Computed values

compound  space group  case  method  result
GaB$_3$Sb$_2$As$_2$  Cm  +1% uniaxial strain along [010]  r²SCAN  ΔE vs. the undeformed cell 1.027 meV/atom; uniaxial tensile stress (negative in compression) 1.798 GPa
B$_2$PAs  P$\bar{4}$m2  -3.6% uniaxial strain along [100], other dimensions held  PBEsol  ΔE vs. the undeformed cell 19.77 meV/atom; uniaxial tensile stress (negative in compression) -14.56 GPa
BeZn$_3$Te$_4$  P$\bar{4}$m2  -2.4% biaxial strain in the (100) plane  SevenNet-l3i5 (machine-learned potential)  ΔE vs. the undeformed cell 8.987 meV/atom; mean biaxial stress (tension positive) -2.164 GPa
CdI2-type SiS$_2$  -  +0.5% uniaxial strain along [11-20]  BEEF-vdW  ΔE vs. the undeformed cell 0.234 meV/atom; uniaxial tensile stress (negative in compression) 0.853 GPa
Rb2PtSe2  Immm  +3.6% biaxial strain in the (100) plane  PET-OMat-S (machine-learned potential)  ΔE vs. the undeformed cell 11.50 meV/atom; mean biaxial stress (tension positive) 1.575 GPa
B19 MoRh  -  +4.5% shear strain between [100] and [001]  PET-MAD-S 1.6 (machine-learned potential)  ΔE vs. the undeformed cell 9.035 meV/atom; shear stress τ 4.493 GPa
Pt$_5$In  P$\bar{6}$2m  -1.6% biaxial strain in the (0001) plane  PET-OMat-S (machine-learned potential)  ΔE vs. the undeformed cell 7.402 meV/atom; mean biaxial stress (tension positive) -4.777 GPa
Na$_2$Pd$_3$O$_4$  Immm  +2% uniaxial strain along [001]  BLYP  ΔE vs. the undeformed cell 1.294 meV/atom; uniaxial tensile stress (negative in compression) 1.776 GPa
In$_2$AlNAs$_2$  I$\bar{4}$m2  +1% biaxial strain in the (001) plane  MS1  ΔE vs. the undeformed cell 1.386 meV/atom; mean biaxial stress (tension positive) 1.116 GPa
orthorhombic ZnGeN$_2$  Pna2$_1$  +2.25% biaxial strain in the (001) plane  PBEsol  ΔE vs. the undeformed cell 13.46 meV/atom; mean biaxial stress (tension positive) 8.152 GPa
LiNi$_2$P$_2$  I4/mmm  +4.5% biaxial strain in the (001) plane, other dimensions held  PET-OMat-S (machine-learned potential)  ΔE vs. the undeformed cell 39.00 meV/atom; mean biaxial stress (tension positive) 9.650 GPa
HgZnTe2  P-4m2  +3% biaxial strain in the (001) plane, other dimensions held  Stillinger-Weber (force field)  ΔE vs. the undeformed cell 17.93 meV/atom; mean biaxial stress (tension positive) 2.947 GPa